{"formula": "Al4N3P", "sg": "P-43m", "xc": "AM05", "enthalpy of formation [eV per atom]": -0.96}
{"formula": "Mg3ZnSe3Te", "sg": "Pm", "xc": "PET-OMat-S (machine-learned potential)", "enthalpy of formation [eV per atom]": -1.04}